Relaxed structures from a DFT study of interstitial H near the interface of amorphous SiO2 on β-Ga2O3(-201)

They can include metastable forms and reference structures, such as a clean host or a free molecule. Learned potentials proposed many of the starting structures, and made any amorphous part.

A periodic cell (Ga60HO156Si33, charge +1), relaxed in r2SCAN:
250
Lattice="10.5862 0 0 0.3246 10.5813 0 0 0 27.0751" pbc="T T T"
Ga 7.989 0.58 0.392
Ga 4.103 6.863 0.386
Ga 10.264 2.892 0.686
Ga 1.764 4.766 0.71
O 9.778 1.104 0.824
O 3.525 5.167 0.805
O 5.839 7.192 0.922
O 8.041 9.381 0.899
O 1.434 3.028 1.127
O 8.977 6.552 1.07
O 2.056 0.339 1.246
O 10.776 8.894 1.271
O 6.929 1.646 1.397
O 3.021 8.019 1.408
Ga 6.376 8.853 1.42
O 4.111 2.381 1.488
O 6.3 4.476 1.466
O 5.114 10.12 1.518
O 9.063 3.875 1.584
O 0.833 5.99 1.686
Ga 4.567 4.087 2.234
Ga 0.151 0.079 2.309
Ga 7.442 3.232 2.322
Ga 6.596 6.099 2.348
Ga 9.044 8.45 2.28
Ga 5.311 1.215 2.36
Ga 2.475 2.107 2.439
Ga 1.468 7.546 2.478
Ga 3.527 9.614 2.471
Ga 9.698 5.463 2.568
O 7.219 7.992 3.006
O 0.784 1.534 3.319
O 9.522 10.051 3.262
O 2.985 3.693 3.403
O 5.074 5.681 3.379
O 10.065 7.29 3.429
O 1.712 9.32 3.354
O 3.491 0.749 3.481
O 5.787 2.869 3.467
O 7.96 5.315 3.467
O 6.378 0.075 3.622
O 8.54 2.263 3.648
O 0.147 4.372 3.734
O 4.57 8.524 3.678
O 2.336 6.525 3.798
Ga 8.036 0.598 4.192
Ga 10.225 2.684 4.229
Ga 1.852 4.815 4.269
Ga 4.058 6.866 4.294
Ga 6.216 9.035 4.308
Ga 3.418 0.937 5.338
Ga 5.598 3.082 5.285
Ga 7.775 5.232 5.32
Ga 9.938 7.327 5.31
Ga 1.545 9.426 5.262
O 5.109 1.401 5.878
O 7.292 3.55 5.867
O 9.472 5.648 5.895
O 1.037 7.766 5.862
O 3.23 9.831 5.853
O 0.05 0.048 6.016
O 6.575 6.429 6.021
O 8.718 8.52 5.99
O 7.89 0.718 6.06
O 2.256 2.15 6.084
O 10.093 2.816 6.089
O 4.436 4.261 6.082
O 1.681 4.915 6.12
O 3.852 7.031 6.125
O 6.017 9.171 6.113
Ga 0.7 1.566 7.104
Ga 8.302 2.464 7.093
Ga 2.898 3.67 7.139
Ga 10.509 4.548 7.13
Ga 5.053 5.792 7.122
Ga 2.085 6.667 7.108
Ga 7.201 7.926 7.127
Ga 4.235 8.803 7.148
Ga 9.388 10.045 7.054
Ga 6.098 0.367 7.152
O 9.5 1.221 8.097
O 3.28 5.413 8.133
O 0.539 6.083 8.142
O 5.45 7.548 8.111
O 2.683 8.203 8.124
O 7.622 9.681 8.095
O 4.856 10.36 8.132
O 6.78 1.882 8.184
O 1.106 3.314 8.171
O 8.953 3.952 8.181
O 10.415 8.952 8.249
O 1.709 0.488 8.326
O 6.106 4.72 8.322
O 8.255 6.815 8.294
O 3.927 2.61 8.383
Ga 9.942 7.283 8.845
Ga 7.779 5.152 8.927
Ga 1.513 9.396 8.874
Ga 3.38 0.948 8.995
Ga 5.6 3.069 8.986
Ga 9.347 1.348 9.943
Ga 3.129 5.53 9.991
Ga 5.27 7.675 9.978
Ga 7.429 9.827 9.968
Ga 0.956 3.428 10.052
O 6.997 8.095 10.412
O 9.155 10.252 10.414
O 4.826 5.969 10.48
O 0.416 1.772 10.592
O 2.637 3.88 10.625
O 9.82 7.315 10.695
O 4.182 8.929 10.688
O 1.317 9.431 10.705
O 5.973 0.376 10.826
O 3.148 1.151 10.805
O 5.614 3.244 10.839
O 7.662 5.206 10.796
O 2.025 6.777 10.767
O 10.357 4.581 10.937
O 8.316 2.295 11.275
Ga 7.98 7.046 11.62
Ga 10.222 9.179 11.619
Ga 0.495 6.185 11.699
Ga 5.741 4.928 11.819
Ga 2.693 8.376 11.751
Ga 1.489 0.703 11.919
Ga 6.422 1.846 11.988
Ga 3.547 2.805 12.027
Ga 8.773 4.143 11.998
Ga 4.664 10.458 11.968
O 8.649 8.656 12.476
O 6.372 6.483 12.639
O 10.383 0.17 12.661
O 2.94 10.006 12.704
O 4.762 1.593 12.803
O 0.701 7.865 12.835
Ga 9.126 1.413 12.936
O 1.931 2.31 12.942
O 4.202 4.424 12.855
O 1.419 5.161 13.024
O 8.976 5.957 12.957
O 3.654 7.29 13.005
O 6.978 3.702 13.174
O 5.7 9.382 13.192
O 7.48 0.755 13.358
O 9.686 3.108 13.363
Ga 3.095 5.693 13.595
Ga 7.478 9.521 13.551
Ga 0.845 3.542 13.747
Ga 5.385 7.644 13.722
Si 8.413 6.587 14.431
Si 0.561 7.89 14.467
O 7.381 7.859 14.543
Si 6.986 3.882 14.83
O 0.88 9.387 14.951
O 1.667 6.866 15.066
O 9.778 7.238 15.056
O 7.796 5.265 15.176
O 4.819 7.245 15.407
O 7.654 2.563 15.521
O 5.499 3.983 15.507
O 0.744 4.19 15.464
O 9.251 0.392 15.611
O 3.142 5.163 15.666
Si 1.504 5.503 15.956
Si 0.485 10.452 16.088
O 1.134 1.163 16.288
Si 8.099 1.274 16.376
O 3.237 2.791 16.432
Si 4.178 4.098 16.407
Si 4.839 8.047 16.761
O 3.894 9.392 16.842
O 6.849 0.366 16.887
O 6.365 8.492 17.159
Si 2.102 2.022 17.29
O 0.942 5.951 17.381
O 0.511 9.577 17.441
O 8.903 1.733 17.697
O 4.483 4.577 17.937
O 4.229 7.156 17.997
Si 6.739 9.814 17.996
O 2.984 1.069 18.232
O 8.069 4.163 18.188
O 1.28 2.977 18.323
Si 3.8 10.131 18.291
O 9.127 6.447 18.712
Si 8.436 2.739 18.846
Si 4.854 5.917 18.8
O 6.454 6.148 18.835
Si 10.751 6.292 18.756
O 5.355 10.164 18.829
Si 0.999 9.223 18.937
O 7.988 9.552 19.016
Si 7.885 5.486 19.104
O 2.589 9.446 19.16
O 0.738 7.679 19.306
O 7.07 2.197 19.548
Si 0.598 3.469 19.715
O 0.52 5.081 19.753
O 10.56 10.118 19.847
O 9.692 2.851 19.855
O 4.281 5.897 20.327
Si 9.008 9.809 20.252
O 7.884 5.003 20.659
Si 6.955 1.562 21.037
O 8.105 0.45 21.125
O 1.378 3.073 21.058
O 5.497 0.895 21.277
O 9.108 8.554 21.288
O 3.325 10.306 21.722
Si 4.371 5.579 21.917
Si 7.282 4.357 22.015
Si 4.133 0.862 22.127
O 7.318 2.741 22.078
O 3.529 2.333 22.162
O 5.714 4.725 22.186
Si 2.304 3.358 22.337
O 3.006 4.819 22.364
O 0.909 8.791 22.523
Si 9.845 8.642 22.731
Si 2.175 9.782 22.799
O 4.532 6.876 22.922
O 8.205 4.922 23.208
O 1.221 0.568 23.343
O 9.377 7.314 23.539
O 9.256 9.958 23.496
O 4.563 0.568 23.678
O 1.445 3.092 23.715
O 3.119 9.17 23.99
Si 8.315 6.231 24.135
O 6.801 6.817 24.249
Si 0.903 1.725 24.407
Si 5.236 7.127 24.362
O 5.557 8.862 24.606
H 6.479 9.162 24.555
Si 4.324 10.02 24.64
O 9.904 1.576 24.724
Si 9.005 0.203 24.89
O 7.645 0.605 25.64
O 8.719 5.833 25.622
O 4.326 6.83 25.612
O 1.65 1.438 25.83
O 9.96 9.673 25.896
O 4.067 10.517 26.13
O 0.258 7.218 26.312
O 1.828 9.377 26.324
Si 2.228 0.19 26.707
O 10.708 4.627 26.716
Si 0.399 8.765 26.708
Si 9.804 6.039 26.794

A periodic cell (Ga60HO156Si33, charge -1), relaxed in r2SCAN:
250
Lattice="10.5862 0 0 0.3246 10.5813 0 0 0 27.0751" pbc="T T T"
Ga 4.17 6.884 0.365
Ga 8.074 0.617 0.486
Ga 6.341 9.016 0.521
Ga 10.337 2.877 0.675
Ga 1.809 4.786 0.686
O 3.569 5.192 0.806
O 9.879 1.088 0.878
O 1.515 3.03 1.082
O 8.973 6.471 1.052
O 5.829 7.303 1.052
O 8.066 9.478 1.116
O 2.142 0.324 1.213
O 10.769 8.872 1.321
O 3.046 8.024 1.401
O 7.017 1.725 1.452
O 4.199 2.409 1.49
O 6.346 4.575 1.491
O 5.234 10.118 1.541
O 9.147 3.839 1.599
O 0.883 5.977 1.702
Ga 4.632 4.125 2.232
Ga 0.213 0.06 2.337
Ga 5.401 1.208 2.326
Ga 2.552 2.107 2.397
Ga 7.489 3.334 2.365
Ga 6.631 6.225 2.392
Ga 1.477 7.577 2.443
Ga 8.959 8.516 2.441
Ga 3.634 9.605 2.393
Ga 9.736 5.465 2.536
O 0.851 1.553 3.314
O 7.369 7.848 3.28
O 3.026 3.709 3.39
O 5.119 5.703 3.432
O 10.101 7.288 3.428
O 1.746 9.341 3.35
O 9.601 10.076 3.382
O 3.535 0.761 3.459
O 5.829 2.917 3.48
O 8 5.215 3.46
O 6.4 0.149 3.691
O 8.579 2.308 3.703
O 4.542 8.579 3.729
O 0.178 4.399 3.758
O 2.341 6.568 3.808
Ga 8.067 0.642 4.203
Ga 10.284 2.697 4.209
Ga 1.892 4.84 4.234
Ga 6.252 9.039 4.173
Ga 4.071 6.903 4.27
Ga 1.579 9.433 5.232
Ga 3.456 0.943 5.294
Ga 5.63 3.094 5.278
Ga 7.813 5.218 5.295
Ga 9.977 7.321 5.29
O 5.12 1.432 5.911
O 7.31 3.561 5.916
O 9.493 5.66 5.92
O 1.062 7.788 5.886
O 3.239 9.867 5.884
O 0.098 0.047 6.04
O 8.792 8.512 6.037
O 7.927 0.728 6.086
O 2.299 2.149 6.089
O 10.137 2.821 6.092
O 4.471 4.262 6.1
O 1.718 4.925 6.109
O 6.626 6.396 6.056
O 3.882 7.037 6.122
O 6.059 9.171 6.058
Ga 9.434 10.044 7.048
Ga 6.137 0.351 7.105
Ga 0.744 1.566 7.088
Ga 8.337 2.461 7.091
Ga 2.931 3.674 7.12
Ga 10.547 4.55 7.108
Ga 5.091 5.796 7.104
Ga 2.122 6.677 7.09
Ga 7.233 7.933 7.075
Ga 4.285 8.808 7.098
O 9.539 1.225 8.1
O 3.306 5.419 8.129
O 0.574 6.085 8.148
O 5.483 7.557 8.096
O 2.733 8.205 8.13
O 7.648 9.68 8.089
O 4.904 10.351 8.135
O 6.819 1.868 8.207
O 1.139 3.321 8.168
O 8.993 3.95 8.199
O 8.266 6.835 8.318
O 10.442 8.972 8.29
O 1.733 0.504 8.352
O 3.944 2.623 8.401
O 6.117 4.729 8.35
Ga 9.966 7.287 8.822
Ga 7.804 5.156 8.9
Ga 1.557 9.397 8.861
Ga 3.421 0.944 8.974
Ga 5.631 3.061 8.969
Ga 9.357 1.355 9.926
Ga 5.281 7.694 9.943
Ga 7.429 9.844 9.939
Ga 0.969 3.433 10.032
Ga 3.142 5.538 9.97
O 6.994 8.123 10.437
O 9.146 10.274 10.439
O 4.827 5.997 10.488
O 0.415 1.79 10.607
O 2.639 3.9 10.632
O 9.833 7.319 10.688
O 4.198 8.936 10.691
O 1.335 9.44 10.705
O 5.982 0.382 10.833
O 3.165 1.156 10.795
O 5.613 3.247 10.835
O 7.67 5.21 10.787
O 2.043 6.783 10.768
O 10.374 4.584 10.937
O 8.321 2.307 11.263
Ga 7.994 7.047 11.599
Ga 10.231 9.181 11.602
Ga 0.51 6.191 11.683
Ga 2.708 8.383 11.743
Ga 5.75 4.938 11.792
Ga 1.501 0.703 11.9
Ga 6.425 1.859 11.987
Ga 3.561 2.807 12.002
Ga 8.784 4.147 11.979
Ga 4.675 10.464 11.958
O 8.675 8.643 12.489
O 6.386 6.477 12.644
O 10.396 0.17 12.658
O 2.951 10.013 12.703
O 4.767 1.597 12.806
O 4.215 4.426 12.844
O 0.702 7.858 12.832
Ga 9.133 1.413 12.897
O 1.945 2.313 12.935
O 1.423 5.171 13.025
O 8.969 5.945 12.953
O 3.656 7.297 13.008
O 6.968 3.683 13.171
O 5.705 9.387 13.197
O 7.491 0.754 13.345
O 9.687 3.107 13.35
Ga 7.487 9.52 13.531
Ga 3.106 5.689 13.575
Ga 0.847 3.541 13.724
Ga 5.393 7.644 13.714
Si 8.392 6.572 14.417
Si 0.54 7.88 14.46
O 7.376 7.857 14.541
Si 6.958 3.864 14.821
O 0.835 9.383 14.94
O 9.764 7.21 15.049
O 1.654 6.878 15.077
O 7.762 5.254 15.164
O 0.723 4.189 15.442
O 4.813 7.235 15.394
O 7.623 2.547 15.518
O 5.465 3.95 15.496
O 9.193 0.363 15.625
O 3.123 5.149 15.64
Si 1.486 5.498 15.938
Si 0.431 10.434 16.087
O 1.074 1.152 16.285
Si 8.039 1.252 16.378
O 3.176 2.784 16.434
Si 4.142 4.076 16.395
Si 4.807 8.03 16.752
O 3.858 9.374 16.829
O 6.776 0.353 16.874
O 6.325 8.481 17.167
Si 2.043 2.007 17.293
O 0.929 5.924 17.372
O 0.463 9.547 17.428
O 8.816 1.696 17.716
O 4.447 4.557 17.919
O 4.179 7.13 17.969
Si 6.686 9.807 18.004
O 2.928 1.042 18.215
O 7.969 4.12 18.158
O 1.211 2.942 18.332
Si 3.745 10.105 18.284
O 9.078 6.396 18.64
Si 10.7 6.258 18.73
Si 4.81 5.9 18.788
O 6.409 6.142 18.795
O 5.297 10.151 18.829
Si 8.331 2.71 18.855
Si 0.94 9.193 18.931
O 7.935 9.56 19.019
Si 7.828 5.456 19.068
O 2.532 9.408 19.132
O 0.668 7.649 19.287
O 6.968 2.179 19.568
Si 0.512 3.44 19.721
O 0.455 5.053 19.732
O 9.6 2.84 19.837
O 10.507 10.091 19.828
O 4.236 5.88 20.297
Si 8.956 9.813 20.265
O 7.844 4.979 20.614
O 8.104 0.49 21.104
Si 6.9 1.548 21.076
O 1.244 3.049 21.079
O 9.011 8.585 21.319
O 5.486 0.819 21.362
O 3.275 10.252 21.685
O 3.481 2.303 21.947
Si 4.325 5.55 21.901
Si 7.252 4.36 21.999
Si 4.057 0.825 22.131
O 7.297 2.742 22.082
O 5.676 4.689 22.115
Si 2.275 3.308 22.289
O 2.955 4.77 22.282
O 0.804 8.808 22.475
Si 9.755 8.689 22.77
Si 2.083 9.789 22.764
O 4.44 6.803 22.905
O 8.204 4.951 23.146
O 1.121 0.619 23.192
O 9.241 10.032 23.54
O 9.285 7.361 23.566
O 4.291 0.664 23.723
O 1.514 3.061 23.718
O 2.921 9.209 24.004
Si 8.238 6.238 24.132
O 6.71 6.695 24.249
O 5.446 8.855 24.172
Si 5.198 7.25 24.299
Si 0.957 1.682 24.385
Si 4.302 9.898 24.554
O 9.983 1.569 24.804
Si 9.001 0.243 24.961
O 8.717 5.775 25.582
O 4.343 6.919 25.61
O 7.731 0.792 25.756
O 1.775 1.346 25.75
O 9.872 9.648 25.95
H 6.475 9.146 26.098
O 4.088 10.297 26.108
O 10.798 7.209 26.323
O 1.754 9.35 26.35
Si 2.284 0.095 26.671
O 0.154 4.619 26.702
Si 9.78 6.001 26.767
Si 0.335 8.751 26.751

A periodic cell (Ga60HO156Si33, charge +1), relaxed in r2SCAN:
250
Lattice="10.5862 0 0 0.3246 10.5813 0 0 0 27.0751" pbc="T T T"
Ga 4.136 6.84 0.322
Ga 8.008 0.603 0.386
H 8.059 6.092 0.429
Ga 10.32 2.848 0.645
Ga 1.815 4.744 0.744
O 8.943 6.377 0.728
O 9.815 1.081 0.855
O 3.542 5.188 0.924
O 5.872 7.168 0.952
O 8.066 9.409 0.973
O 2.087 0.339 1.23
O 1.443 3.038 1.217
O 10.745 8.85 1.259
O 6.966 1.67 1.416
O 3.036 8.012 1.351
Ga 6.378 8.855 1.368
O 4.138 2.393 1.496
O 9.111 3.872 1.522
O 6.333 4.54 1.507
O 5.143 10.132 1.513
O 0.735 6.007 1.574
Ga 0.216 0.091 2.292
Ga 7.475 3.261 2.314
Ga 4.586 4.085 2.263
Ga 5.342 1.225 2.351
Ga 1.457 7.555 2.371
Ga 9.019 8.617 2.426
Ga 3.531 9.619 2.412
Ga 2.514 2.093 2.464
Ga 6.525 6.139 2.489
Ga 9.725 5.414 2.556
O 7.208 8.012 3.029
O 1.711 9.31 3.314
O 9.586 10.13 3.338
O 0.832 1.515 3.359
O 3.022 3.67 3.45
O 7.986 5.319 3.449
O 9.986 7.275 3.361
O 3.521 0.737 3.477
O 5.812 2.887 3.469
O 5.047 5.668 3.476
O 6.408 0.094 3.616
O 8.573 2.313 3.642
O 4.556 8.529 3.642
O 0.182 4.363 3.717
O 2.298 6.51 3.705
Ga 8.036 0.669 4.214
Ga 10.27 2.674 4.238
Ga 1.88 4.805 4.278
Ga 3.989 6.903 4.282
Ga 6.18 9.076 4.3
Ga 1.534 9.438 5.233
Ga 3.415 0.943 5.334
Ga 5.592 3.092 5.288
Ga 7.786 5.224 5.325
Ga 9.93 7.325 5.281
O 1.037 7.761 5.802
O 3.223 9.831 5.829
O 5.112 1.402 5.867
O 7.295 3.547 5.859
O 9.488 5.643 5.863
O 0.052 0.054 6.015
O 6.581 6.428 6.005
O 8.718 8.527 5.961
O 7.892 0.738 6.068
O 2.256 2.156 6.084
O 10.102 2.822 6.088
O 4.433 4.262 6.09
O 1.685 4.925 6.113
O 3.828 7.037 6.108
O 6.004 9.178 6.102
Ga 9.388 10.05 7.047
Ga 0.701 1.57 7.11
Ga 8.301 2.471 7.105
Ga 2.897 3.675 7.149
Ga 10.511 4.552 7.129
Ga 5.048 5.799 7.111
Ga 2.075 6.676 7.102
Ga 7.197 7.932 7.109
Ga 4.223 8.812 7.141
Ga 6.09 0.378 7.158
O 9.501 1.23 8.099
O 3.275 5.423 8.128
O 0.529 6.097 8.119
O 5.44 7.551 8.09
O 2.667 8.214 8.102
O 7.618 9.683 8.078
O 4.847 10.367 8.12
O 6.775 1.891 8.182
O 1.108 3.324 8.169
O 8.95 3.969 8.166
O 10.416 8.95 8.226
O 1.712 0.49 8.319
O 6.107 4.724 8.308
O 8.255 6.817 8.267
O 3.929 2.61 8.379
Ga 9.935 7.29 8.841
Ga 7.774 5.163 8.924
Ga 1.504 9.403 8.87
Ga 3.379 0.951 8.999
Ga 5.597 3.08 8.988
Ga 9.348 1.345 9.953
Ga 3.127 5.53 9.992
Ga 5.267 7.672 9.967
Ga 7.429 9.823 9.963
Ga 0.957 3.429 10.057
O 6.998 8.087 10.386
O 9.159 10.241 10.39
O 4.829 5.963 10.464
O 0.423 1.768 10.58
O 2.642 3.877 10.616
O 2.014 6.779 10.743
O 9.814 7.313 10.685
O 4.176 8.929 10.665
O 1.31 9.429 10.696
O 5.971 0.378 10.808
O 3.147 1.152 10.803
O 5.616 3.247 10.836
O 7.662 5.207 10.787
O 10.352 4.58 10.927
O 8.315 2.292 11.273
Ga 7.974 7.046 11.615
Ga 10.217 9.177 11.616
Ga 0.492 6.184 11.694
Ga 2.689 8.373 11.736
Ga 5.736 4.927 11.821
Ga 1.486 0.706 11.92
Ga 6.424 1.844 11.981
Ga 3.545 2.81 12.034
Ga 8.768 4.141 11.996
Ga 4.662 10.459 11.96
O 8.637 8.662 12.459
O 10.376 0.173 12.645
O 6.367 6.489 12.622
O 2.937 10.002 12.691
O 4.763 1.592 12.794
O 0.694 7.863 12.821
O 1.927 2.311 12.938
O 4.197 4.429 12.851
O 8.972 5.957 12.949
Ga 9.122 1.411 12.963
O 1.425 5.157 13.006
O 3.652 7.282 12.973
O 6.974 3.704 13.168
O 5.699 9.379 13.172
O 7.471 0.75 13.346
O 9.687 3.109 13.356
Ga 3.092 5.699 13.61
Ga 7.474 9.517 13.555
Ga 0.844 3.547 13.747
Ga 5.376 7.645 13.707
Si 8.413 6.582 14.428
Si 0.561 7.89 14.457
O 7.378 7.854 14.531
Si 6.982 3.876 14.83
O 0.879 9.389 14.927
O 1.67 6.862 15.045
O 9.779 7.237 15.045
O 7.792 5.261 15.167
O 4.793 7.24 15.378
O 7.657 2.553 15.5
O 5.495 3.976 15.505
O 0.73 4.202 15.454
O 9.246 0.39 15.576
O 3.138 5.152 15.641
Si 1.504 5.504 15.951
Si 0.478 10.448 16.073
O 1.122 1.162 16.273
Si 8.091 1.259 16.36
O 3.221 2.782 16.405
Si 4.167 4.085 16.401
Si 4.813 8.04 16.738
O 6.836 0.348 16.843
O 3.871 9.386 16.818
O 6.342 8.485 17.116
Si 2.093 2.017 17.28
O 0.965 5.96 17.375
O 0.5 9.559 17.412
O 8.895 1.693 17.686
O 4.442 4.568 17.93
O 4.201 7.146 17.967
Si 6.725 9.799 17.962
O 8.08 4.128 18.092
O 2.978 1.062 18.212
O 1.274 2.977 18.307
Si 3.784 10.121 18.274
O 9.119 6.423 18.632
O 6.443 6.13 18.712
Si 10.739 6.286 18.739
Si 8.428 2.727 18.817
Si 4.84 5.917 18.779
O 5.344 10.15 18.797
Si 0.979 9.219 18.921
Si 7.867 5.46 18.994
O 7.979 9.532 18.967
O 2.57 9.438 19.134
O 0.703 7.679 19.295
O 7.048 2.206 19.506
Si 0.594 3.462 19.707
O 0.504 5.076 19.736
O 9.685 2.846 19.825
O 10.536 10.127 19.806
Si 8.985 9.812 20.214
O 4.31 5.926 20.315
O 7.834 4.956 20.53
Si 6.917 1.564 20.999
O 1.389 3.063 21.04
O 8.068 0.453 21.067
O 5.454 0.923 21.244
O 9.087 8.581 21.27
O 3.287 10.318 21.715
Si 7.271 4.346 21.917
Si 4.386 5.587 21.916
O 7.332 2.735 22.031
O 5.708 4.684 22.119
Si 4.124 0.835 22.157
O 3.518 2.311 22.232
Si 2.309 3.357 22.331
O 3.008 4.818 22.32
O 0.873 8.832 22.511
Si 9.813 8.707 22.716
Si 2.163 9.792 22.818
O 4.578 6.839 22.942
O 8.254 4.978 23.017
O 1.216 0.584 23.377
O 9.305 7.401 23.535
O 9.278 10.053 23.473
O 4.579 0.466 23.667
O 1.424 3.124 23.705
Si 8.305 6.217 24.031
O 3.074 9.151 23.992
Si 0.928 1.754 24.423
O 6.788 6.605 24.378
Si 5.259 7.141 24.41
Si 4.405 9.863 24.626
O 5.529 8.729 24.689
O 9.943 1.586 24.812
Si 8.99 0.235 24.893
O 8.943 5.646 25.395
O 4.319 6.621 25.61
O 7.677 0.724 25.676
O 1.693 1.513 25.858
O 9.848 9.625 25.898
O 4.065 10.468 26.098
O 0.355 7.222 26.237
O 1.75 9.457 26.305
Si 10.017 5.928 26.531
O 0.311 4.538 26.606
Si 2.262 0.21 26.661
Si 0.36 8.781 26.675
